DFT results

1. PdAuNiIn (Pmmm): PBEsol bulk modulus 168 GPa